First-principles data

According to r²SCAN, Ba7Rh(BO3)6 [R-3] has a nearest neighbours (B–O) of 1.36 Å, a nearest neighbours (Rh–O) of 2.03 Å and a nearest neighbours (Ba–O) of 2.64 Å.
According to r²SCAN+U, MgCoBO4 [Pnma] has a nearest neighbours (B–O) of 1.46 Å, a nearest neighbours (Co–O) of 1.88 Å and a nearest neighbours (Mg–O) of 2.02 Å.
According to r²SCAN+rVV10, K3La2YSe6 [C2/m] has a nearest neighbours (Y–Se) of 2.90 Å, a nearest neighbours (La–Se) of 3.01 Å and a nearest neighbours (K–Se) of 3.28 Å.
According to r²SCAN, Rb3Ca2NpO6 [C2/m] has a nearest neighbours (Np–O) of 2.17 Å, a nearest neighbours (Ca–O) of 2.40 Å and a nearest neighbours (Rb–O) of 2.84 Å.
At the r²SCAN level, LaFe8Si5 [I4/mcm] shows a nearest neighbours (Fe–Si) of 2.40 Å and a nearest neighbours (La–Si) of 3.29 Å.
According to r²SCAN, NiCu [P4/nmm] has a nearest neighbours (Ni–Ni) of 2.42 Å and a nearest neighbours (Cu–Cu) of 2.49 Å.
According to r²SCAN+rVV10, RbKMnS3 [P-1] has a nearest neighbours (Mn–S) of 2.12 Å, a nearest neighbours (K–S) of 3.13 Å and a nearest neighbours (Rb–S) of 3.37 Å.
At the r²SCAN+rVV10 level, CrC3N3H6S6 [R-3] shows a nearest neighbours (N–H) of 1.01 Å, a nearest neighbours (C–N) of 1.32 Å, a nearest neighbours (C–S) of 1.71 Å and a nearest neighbours (Cr–S) of 2.40 Å.
At the r²SCAN+rVV10 level, RuTe8Cl2 [C2/c] shows a nearest neighbours (Ru–Te) of 2.64 Å, a nearest neighbours (Te–Te) of 2.76 Å and a nearest neighbours (Te–Cl) of 3.08 Å.
According to r²SCAN, Hf2CoAl8 [P4/mmm] has a nearest neighbours (Co–Al) of 2.41 Å, a nearest neighbours (Al–Al) of 2.57 Å and a nearest neighbours (Hf–Al) of 2.87 Å.
According to r²SCAN+rVV10, Zr(IO3)4 [P4/n] has a nearest neighbours (I–O) of 1.82 Å and a nearest neighbours (Zr–O) of 2.19 Å.
At the r²SCAN+U level, Cu5Cr2O2(PO4)4 [C2] shows a nearest neighbours (P–O) of 1.50 Å, a nearest neighbours (Cu–O) of 1.88 Å and a nearest neighbours (Cr–O) of 1.90 Å.
According to r²SCAN+rVV10, C30H16Cl2CuN4O4 [P-1] has a nearest neighbours (H–C) of 1.08 Å, a nearest neighbours (C–O) of 1.22 Å, a nearest neighbours (N–C) of 1.29 Å, a nearest neighbours (C–C) of 1.38 Å, a nearest neighbours (N–Cu) of 2.05 Å and a nearest neighbours (Cu–Cl) of 2.26 Å.
According to r²SCAN+U+rVV10, Fe2SnCl8 [C2/m] has a nearest neighbours (Fe–Cl) of 2.16 Å and a nearest neighbours (Sn–Cl) of 2.79 Å.
At the r²SCAN level, Zr2MnIn [Pmma] shows a nearest neighbours (Zr–Mn) of 2.76 Å and a nearest neighbours (Zr–In) of 3.05 Å.
At the r²SCAN level, ordered Cd0.5Zn0.5O [I-42d] shows a nearest neighbours (Zn–O) of 1.97 Å and a nearest neighbours (Cd–O) of 2.20 Å.